First-principles data

compound & space group & system & functional & remark & result & measured \\
\hline
Be$_6$P$_3$N & P$\bar{1}$ & - & r2SCAN & - & G 75 GPa; E 183 GPa & - \\
CoNiS$_4$ & P2$_1$/c & - & r2SCAN & - & cell volume per atom 15 Å3/atom & - \\
Co2O(PO4) & C2/c & - & a study of an altermagnet's splitting in HSE06 (with r2SCAN+U's k-mesh correction) & from a coarse k-mesh & average altermagnetic spin splitting (HSE06) 0.083 eV & - \\
CuTiO2 & Pmma & - & r2SCAN+U & - & E$_f$ -2.4 eV per atom & - \\
Nb$_3$YC$_3$ & Cm & - & PBEsol & - & ρ 7.15 g/cm^3; total DOS at the Fermi energy 0.22 per eV per atom & - \\
LiMnOs3 & P-1 & - & r2SCAN & - & E$_f$ 0.0 eV per atom & - \\
HgBF$_4$ & R$\bar{3}$m & - & rev-vdW-DF2 & - & ρ 5.03 g/cm^3; energy relative to competing phases 23 meV atom⁻¹ & - \\
BeB$_9$O$_{16}$H$_3$ & P1 & - & r2SCAN & - & bulk modulus B$_0$ 151 GPa & - \\
SnSiF & P2 & - & r2SCAN+rVV10 & - & calculated bandgap 0.0 eV & - \\
LiNd2OsO6 & P21/c & (011) surface & r2SCAN & may be polar & γ$_{surf}$ 1.2 J/m² & - \\
Mg$_4$SrO$_5$ & Pmmn & spin polarization neglected & r2SCAN & - & cell volume per atom 11 Å3/atom & - \\
Mo$_2$Ba$_3$As$_4$ & Cm & - & r2SCAN & - & E$_f$ -0.9 eV per atom & - \\
Ti$_2$Mn$_2$Ba$_4$O$_{11}$ & P4$_2$/mmc & - & r2SCAN & - & largest altermagnetic splitting between spin-up and spin-down bands 0.88 eV; mean altermagnetic band splitting 0.336 eV; energy of the lowest non-altermagnetic order relative to the lowest altermagnetic order 0.0 meV per magnetic atom & - \\
antiperovskite rubidium auride oxide & - & - & r2SCAN & - & bulk modulus B$_0$ 18 GPa & - \\
Fe4Os & Fmmm & - & OFR2 & - & cell volume per atom 12 Å3/atom & - \\
Li2Ti3VN6 & C2/m & double counting: following, kelvin: 600 & PBEsol+DMFT at 600 K & - & proportion of states on the magnetic ions at the poorer edge of the DMFT band gap, defined as 0 if the gap is absent or set by a broad band 0.00 % & - \\
bcc cobalt metal & - & - & r2SCAN & - & E$_f$ 0.0 eV per atom & Co (β, fcc, Fm-3m): formation enthalpy = 0.11 kcal/mol (298 K, relative to α hexagonal Co) \\
CaVO3F & Pnma & - & r2SCAN & - & cell volume per atom 12 Å3/atom & - \\
Sr3Ti2ReO9 & P-3m1 & - & r2SCAN+U & - & net magnetization 0.0 μB per atom & - \\
Cr$_2$MnMgGd$_4$O$_{12}$ & P$\bar{1}$ & - & r2SCAN+U & the magnetic order is undecided & net magnetization 1.2 μB per atom & - \\
Heusler SnTiCo$_2$ & - & (331) slab & r2SCAN & - & work function 3.9 eV & - \\
ZrNbSi & Pnma & - & r2SCAN & - & ρ 6.51 g/cm^3; energy relative to competing phases -51 meV atom⁻¹; cohesive energy E$_c$ 6.39 eV per atom; total DOS at the Fermi energy 0.56 per eV per atom & - \\
VMnO$_4$ & Imma & - & r2SCAN+U & - & G 72 GPa; E 182 GPa & - \\
Ca3AlSb3 & Pnma & - & r2SCAN+rVV10 & - & ρ 4.15 g/cm^3; energy relative to competing phases -14 meV atom⁻¹; cohesive energy E$_c$ 3.70 eV per atom & density = 4.14 g/cm³ (theoretical density from unit cell) \\
MoPNSe$_3$ & Amm2 & - & r2SCAN+rVV10 & - & E$_f$ -0.4 eV per atom & - \\
WBi3 & Pnma & - & r2SCAN+rVV10 & - & net magnetization 0.0 μB per atom & - \\
In$_6$Nb$_3$Si & P$\bar{4}$2$_1$m & - & r2SCAN & - & ρ 7.57 g/cm^3; energy relative to competing phases 126 meV atom⁻¹; cohesive energy E$_c$ 3.97 eV per atom; total DOS at the Fermi energy 0.55 per eV per atom & - \\
MgTiTa2N4 & Pmma & (001) surface & r2SCAN & - & γ$_{surf}$ 2.3 J/m² & - \\
SnNiY$_2$Se$_6$ & Pmc2$_1$ & - & r2SCAN+rVV10 & - & E$_f$ -1.2 eV per atom & - \\
HfCoS$_3$ & P$\bar{3}$m1 & - & r2SCAN+rVV10 & - & E$_f$ -1.2 eV per atom & - \\
ZnMgSb$_2$ & P4$_2$/mmc & start: HSE06 & G0W0 from HSE06 with spin-orbit coupling & - & G0W0 class margin 0.49 eV; signed inversion gap at the G0W0 level (negative when bands are inverted) -1.00 eV; lasting inversion energy E$_{inv}$ at the G_0W_0 level -0.49 eV & - \\
Mg3ScAlN4 & P2/m & - & r2SCAN & - & E$_f$ -1.3 eV per atom & - \\